Calculated properties

* BiSbSe2Te (space group R3m, no. 160), 2D sheet, layer count 2: revPBE+D3(BJ) electron affinity 4.53 eV
* RbAuIBr2 (space group P-1, no. 2): HSE06@PBE calculated widest gap near the Fermi level 1.351 eV, calculated gap between filled and empty levels 0.872 eV
* Hf2SnGeO8 (space group Immm, no. 71): PBE electron effective mass 0.32 electron masses
* TaNbN2 (space group P-6m2), (11-20) surface, 4.4 Å film: r2SCAN+SOC (remark: doubtful: it includes the strain energy of another functional's geometry) surface energy 2.75 J/m²
* Ga2PN (space group P-4m2, no. 115): optB88-vdW volume 16.3 Å³ per atom
* B2 MgSc (space group Pm-3m, no. 221), neutral Mg vacancy (V_{Mg}), 32-atom host supercell, Mg-rich regime: r2SCAN+D3(BJ)-ATM formation energy 1.98 eV
* CdZnSeTe(11-20) surface (space group P3m1, no. 156), 8.7-Å-thick slab: PBE+D3(BJ) (remark: doubtful: it includes the strain energy of another functional's geometry) surface energy 0.27 J/m²
* ScIn2AlO6 (space group R3, no. 146), Pb substituting for Sc (Pb_{Sc}), 1 out of 4: r2SCAN largest spin moment on one atom 0.241 μB
* GeC(11-20) surface (space group R-3m, no. 166), 4.9-Å-thick slab: CHGNet 0.3.0 (machine-learned potential) surface energy 0.43 J/m²
* TaMoSe4 (space group P-6m2), Cl substituting for Se (next to 3 Ta), 1 in 16: PET-MAD-S 1.6 (machine-learned potential) (remark: doubtful: it includes the strain energy of another functional's geometry) substitution energy -0.80 eV
* Cd4STe3 (space group Pmm2): PBE0 calculated band gap 2.13 eV
* Ga2SeS (space group R3m), Cd substituting for Ga (next to 1 Ga and 3 S), 12.5% Cd: LDA calculated widest gap near the Fermi level 0.498 eV, calculated gap between filled and empty levels 0.000 eV
* Ga2B2SbP3 (space group Fmm2, no. 42): PBE density 4.440 g/cm³, mean distance to the nearest neighbour 2.156 Å, lattice constant a 7.187 Å, lattice constant b 7.321 Å, lattice constant c 10.68 Å, mean distance from P to its 4 nearest neighbours 2.206 Å
* HfO2, (100) surface slab, thickness ~10 Å, Se replacing the outermost O atoms: PBE mean distance to the nearest neighbour 2.128 Å, height between the outermost atoms 10.61 Å, distance from a replaced site to the nearest atom of the rest of the film 2.545 Å
* ordered Si0.5Ge0.5(010) surface (space group Amm2, no. 38), 9.9 Å slab, dangling bonds saturated with H: LDA ionization energy 4.59 eV
* Rb2PdAgF6 (space group I4/mmm, no. 139), neutral Rb vacancy (V_{Rb}), periodic cell with 30 atoms: PBEsol density of states within about 0.4 eV of the Fermi level 0.242 states/eV per atom